According to r²SCAN+U, orthorhombic RbBaMnO$_4$ (space group Pnma) has a ⟨q$_{Bader}$⟩(Rb) of 0.85 e, a ⟨q$_{Bader}$⟩(Ba) of 1.64 e, a ⟨q$_{Bader}$⟩(Mn) of 1.93 e and a ⟨q$_{Bader}$⟩(O) of -1.11 e.

At the DFT (r2SCAN) level, β-tantalum (space group P$\bar{4}$2$_1$m) shows a ⟨q$_{Bader}$⟩(Ta) of 0.00 e.

According to DFT (r2SCAN), hexagonal Y$_2$Ir$_3$Si (space group P6$_3$/mmc) has a ⟨q$_{Bader}$⟩(Y) of 1.66 e, a ⟨q$_{Bader}$⟩(Ir) of -1.31 e and a ⟨q$_{Bader}$⟩(Si) of 0.60 e.

At the DFT (r2SCAN) level, trigonal Ti$_{10}$BBi$_6$ (space group P$\bar{3}$1m) shows a ⟨q$_{Bader}$⟩(Ti) of 1.07 e, a ⟨q$_{Bader}$⟩(B) of -2.04 e and a ⟨q$_{Bader}$⟩(Bi) of -1.44 e.

According to DFT (r2SCAN), orthorhombic Ba$_3$Pt$_2$In$_9$ (space group Immm) has a ⟨q$_{Bader}$⟩(Ba) of 1.21 e, a ⟨q$_{Bader}$⟩(Pt) of -1.24 e and a ⟨q$_{Bader}$⟩(In) of -0.13 e.

At the DFT (r2SCAN) level, hexagonal LaPt$_2$Al$_3$ (space group P6/mmm) shows a ⟨q$_{Bader}$⟩(La) of 1.53 e, a ⟨q$_{Bader}$⟩(Pt) of -2.76 e and a ⟨q$_{Bader}$⟩(Al) of 1.33 e.

At the r²SCAN+rVV10 level, monoclinic Pb(HF$_2$)F$_3$ (space group C2/c) shows a ⟨q$_{Bader}$⟩(Pb) of 2.51 e, a ⟨q$_{Bader}$⟩(H) of 0.74 e and a ⟨q$_{Bader}$⟩(F) of -0.65 e.

At the DFT (r2SCAN) level, orthorhombic Zr$_4$Cr$_4$MnFe$_3$ (space group Amm2) shows a ⟨q$_{Bader}$⟩(Zr) of 1.22 e, a ⟨q$_{Bader}$⟩(Cr) of -0.37 e, a ⟨q$_{Bader}$⟩(Mn) of -0.52 e and a ⟨q$_{Bader}$⟩(Fe) of -0.96 e.

According to DFT (r2SCAN), tetragonal Tb$_2$Mg (space group I4/mmm) has a ⟨q$_{Bader}$⟩(Tb) of 0.32 e and a ⟨q$_{Bader}$⟩(Mg) of -0.56 e.

According to DFT (r2SCAN), Y2Fe3Al9 (space group Cmcm) has a ⟨q$_{Bader}$⟩(Y) of 1.49 e, a ⟨q$_{Bader}$⟩(Fe) of -2.49 e and a ⟨q$_{Bader}$⟩(Al) of 0.50 e.

At the DFT (r2SCAN) level, Mg5MnRh6 (space group Cmmm) shows a ⟨q$_{Bader}$⟩(Mg) of 1.59 e, a ⟨q$_{Bader}$⟩(Mn) of 0.76 e and a ⟨q$_{Bader}$⟩(Rh) of -1.45 e.

At the r²SCAN+rVV10 level, tetragonal Ag$_5$GaBr$_8$ (space group I$\bar{4}$m2) shows a ⟨q$_{Bader}$⟩(Ag) of 0.45 e, a ⟨q$_{Bader}$⟩(Ga) of 1.41 e and a ⟨q$_{Bader}$⟩(Br) of -0.46 e.

At the r²SCAN+U+rVV10 level, trigonal RbTlMoBr$_6$ (space group P$\bar{3}$1c) shows a ⟨q$_{Bader}$⟩(Rb) of 0.86 e, a ⟨q$_{Bader}$⟩(Tl) of 0.88 e, a ⟨q$_{Bader}$⟩(Mo) of 1.58 e and a ⟨q$_{Bader}$⟩(Br) of -0.55 e.

According to DFT (r2SCAN), tetragonal Sr$_2$Zn$_3$In$_5$ (space group P$\bar{4}$m2) has a ⟨q$_{Bader}$⟩(Sr) of 1.38 e, a ⟨q$_{Bader}$⟩(Zn) of -0.37 e and a ⟨q$_{Bader}$⟩(In) of -0.33 e.

According to DFT (r2SCAN), tetragonal In$_2$IrO$_6$ (space group P4$_2$/mnm) has a ⟨q$_{Bader}$⟩(In) of 2.00 e, a ⟨q$_{Bader}$⟩(Ir) of 2.30 e and a ⟨q$_{Bader}$⟩(O) of -1.05 e.

According to DFT (r2SCAN), monoclinic Hf$_2$Zr$_3$Co$_2$ (space group C2/m) has a ⟨q$_{Bader}$⟩(Hf) of 0.64 e, a ⟨q$_{Bader}$⟩(Zr) of 0.88 e and a ⟨q$_{Bader}$⟩(Co) of -1.96 e.

At the r²SCAN+rVV10 level, Cs5AtBr4 (space group Immm) shows a ⟨q$_{Bader}$⟩(Cs) of 0.83 e, a ⟨q$_{Bader}$⟩(At) of -0.77 e and a ⟨q$_{Bader}$⟩(Br) of -0.84 e.

At the DFT (r2SCAN) level, NiFe2Se4 (space group C2/m) shows a ⟨q$_{Bader}$⟩(Ni) of 0.54 e, a ⟨q$_{Bader}$⟩(Fe) of 0.79 e and a ⟨q$_{Bader}$⟩(Se) of -0.53 e.

According to DFT (r2SCAN), La2AgZn4Ge3 (space group P-4m2) has a ⟨q$_{Bader}$⟩(La) of 1.50 e, a ⟨q$_{Bader}$⟩(Ag) of -0.60 e, a ⟨q$_{Bader}$⟩(Zn) of 0.03 e and a ⟨q$_{Bader}$⟩(Ge) of -0.85 e.

At the r²SCAN+U level, triclinic Fe$_2$P$_2$O$_7$ (ferrous pyrophosphate) (space group P$\bar{1}$) shows a ⟨q$_{Bader}$⟩(Fe) of 1.55 e, a ⟨q$_{Bader}$⟩(P) of 3.90 e and a ⟨q$_{Bader}$⟩(O) of -1.56 e.

At the r²SCAN+U level, trigonal SrBiPuO$_6$ (space group P$\bar{3}$1c) shows a ⟨q$_{Bader}$⟩(Sr) of 1.70 e, a ⟨q$_{Bader}$⟩(Bi) of 2.00 e, a ⟨q$_{Bader}$⟩(Pu) of 2.72 e and a ⟨q$_{Bader}$⟩(O) of -1.07 e.

According to r²SCAN+rVV10, orthorhombic BaGd$_2$S$_4$ (space group Pnma) has a ⟨q$_{Bader}$⟩(Ba) of 1.48 e, a ⟨q$_{Bader}$⟩(Gd) of 1.94 e and a ⟨q$_{Bader}$⟩(S) of -1.34 e.

At the DFT (r2SCAN) level, orthorhombic K$_2$Y$_2$Sb$_2$S$_9$ (space group Pba2) shows a ⟨q$_{Bader}$⟩(K) of 0.83 e, a ⟨q$_{Bader}$⟩(Y) of 2.01 e, a ⟨q$_{Bader}$⟩(Sb) of 1.27 e and a ⟨q$_{Bader}$⟩(S) of -0.92 e.

According to r²SCAN+rVV10, orthorhombic CaAuScTe$_3$ (space group Cmcm) has a ⟨q$_{Bader}$⟩(Ca) of 1.49 e, a ⟨q$_{Bader}$⟩(Au) of -0.50 e, a ⟨q$_{Bader}$⟩(Sc) of 1.70 e and a ⟨q$_{Bader}$⟩(Te) of -0.90 e.

According to r²SCAN+rVV10, orthorhombic Sr(H$_2$S)(SH)$_2$ (space group Pmc2$_1$) has a ⟨q$_{Bader}$⟩(Sr) of 1.57 e, a ⟨q$_{Bader}$⟩(H) of 0.04 e and a ⟨q$_{Bader}$⟩(S) of -0.57 e.

According to DFT (r2SCAN), tetragonal Ni$_7$ZnP$_2$ (space group I4/mmm) has a ⟨q$_{Bader}$⟩(Ni) of 0.06 e, a ⟨q$_{Bader}$⟩(Zn) of 0.31 e and a ⟨q$_{Bader}$⟩(P) of -0.35 e.

According to DFT (r2SCAN), orthorhombic Ti$_3$PtO (space group Cmcm) has a ⟨q$_{Bader}$⟩(Ti) of 1.30 e, a ⟨q$_{Bader}$⟩(Pt) of -2.37 e and a ⟨q$_{Bader}$⟩(O) of -1.52 e.

According to r²SCAN+rVV10, monoclinic Na$_3$GaSe$_3$ (space group P2$_1$/c) has a ⟨q$_{Bader}$⟩(Na) of 0.86 e, a ⟨q$_{Bader}$⟩(Ga) of 1.03 e and a ⟨q$_{Bader}$⟩(Se) of -1.20 e.

At the r²SCAN+rVV10 level, La6As5Te (space group C2/m) shows a ⟨q$_{Bader}$⟩(La) of 1.65 e, a ⟨q$_{Bader}$⟩(As) of -1.72 e and a ⟨q$_{Bader}$⟩(Te) of -1.31 e.

At the r²SCAN+rVV10 level, monoclinic PuBrF$_6$ (space group C2/m) shows a ⟨q$_{Bader}$⟩(Pu) of 2.93 e, a ⟨q$_{Bader}$⟩(Br) of 0.57 e and a ⟨q$_{Bader}$⟩(F) of -0.58 e.

According to r²SCAN+U, monoclinic Cs$_3$Pb$_2$CuF$_9$ (space group C2/m) has a ⟨q$_{Bader}$⟩(Cs) of 0.91 e, a ⟨q$_{Bader}$⟩(Pb) of 1.58 e, a ⟨q$_{Bader}$⟩(Cu) of 1.41 e and a ⟨q$_{Bader}$⟩(F) of -0.81 e.

At the DFT (r2SCAN) level, tetragonal Ba$_2$Pd$_3$In$_4$Sn (space group P$\bar{4}$m2) shows a ⟨q$_{Bader}$⟩(Ba) of 1.27 e, a ⟨q$_{Bader}$⟩(Pd) of -0.91 e, a ⟨q$_{Bader}$⟩(In) of 0.13 e and a ⟨q$_{Bader}$⟩(Sn) of -0.34 e.